crystal, symmetry, system, method, remark, result
SnGe3S4, C2/m, -, DFT-r2SCAN, -, distance from germanium to the closest atom in its first coordination shell 2.491 Å; longest Ge bond length in the first coordination shell 3.069 Å
Si₂GeO₆, C2, +0.75% biaxial strain in the (001) plane, DFT-PBEsol, doubtful, distance from germanium to the closest atom in its first coordination shell 1.758 Å; longest Ge bond length in the first coordination shell 1.760 Å
Ge₃Si₃N₈, P6̄, -3% biaxial strain in the (0001) plane, DFT-PBEsol, doubtful, distance from germanium to the closest atom in its first coordination shell 1.798 Å; longest Ge bond length in the first coordination shell 1.828 Å
ZrVSiGe, Pmm2, +2.4% biaxial strain in the (001) plane, DFT-PBEsol, doubtful, distance from germanium to the closest atom in its first coordination shell 2.677 Å
Ge₅Se₄Te, C2/m, -, DFT-r2SCAN, -, distance from germanium to the closest atom in its first coordination shell 2.689 Å
MgGeN2, R3m, at 10 GPa, DFT-PBEsol, doubtful, distance from germanium to the closest atom in its first coordination shell 1.757 Å; longest Ge bond length in the first coordination shell 1.757 Å